r2SCAN gives NbInO3 [R3m] an average volume per atom of 14 Å³/atom.
r2SCAN gives Nb2Zr3Si5 [Cmcm] an average volume per atom of 17 Å³/atom.
HSE06 predicts that Sc2S3 [Fddd] has an average volume per atom of 21 Å³/atom.
DD-r²SCANH with spin-orbit coupling predicts that AgC4N3 [Fdd2] has a theoretical band gap of 6.0 eV.